Calculated properties

Q: What does HSE give for the self-trapped-hole peroxide state (q = +2) in a-In-Ga-Zn-O with In:Ga:Zn = 3:2:1 (on atoms within a few Å of an O site at the top of the valence band, originally bonded to Ga at 2.01 Å, In at 2.12 Å, In at 2.12 Å, Zn at 2.15 Å) (remark: a learned potential made the glass; not checked against measurements, and a related check on crystals missed; one site in one model)?
A: The (2+/0) charge transition level below the CBM is 1.71 eV and the (2+/0) charge transition level above the VBM is 0.69 eV.

Q: What does HSE give for substitutional F at the O site in low-density amorphous InGaZnO₄ (ρ = 5.24 g/cm³) (at an O site originally bonded to Zn at 1.99 Å, Zn at 2.00 Å, In at 2.05 Å, In at 2.16 Å) (remark: a learned potential made the glass; not checked against measurements; one site in one model; the ion has left its site, so it's more like an interstitial near a neutral vacancy)?
A: The (+/-) charge transition level below the CBM is -0.20 eV.

Task: estimate the HSE result for the N-for-O substitution in amorphous In-Zn oxide with 1 In to every 5 Zn (at an O site originally bonded to Zn at 2.02 Å, Zn at 2.04 Å, Zn at 2.05 Å, In at 2.30 Å) (remark: a learned potential made the glass; not checked against measurements, and a related check on crystals missed; a single hole may be bound too weakly; one site in one model).
Answer: (+/0) charge transition level below the CBM 0.26 eV, (0/-) charge transition level below the CBM 0.82 eV, (+/0) charge transition level above the VBM 1.73 eV and (0/-) charge transition level above the VBM 1.17 eV

Task: estimate the r²SCAN result for interstitial O in amorphous In-Ga oxide (In:Ga = 2:1) (at a site where it rests at charge 0 as a peroxide ion, with O bonded to Ga at 1.98 Å, In at 2.30 Å, In at 2.32 Å, and O bonded to Ga at 2.13 Å, In at 2.13 Å) (remark: a learned potential made the glass; not checked against measurements, and a related check on crystals missed; the RPA puts such levels lower in energy; one site in one model).
Answer: (0/2-) charge transition level below the CBM 0.67 eV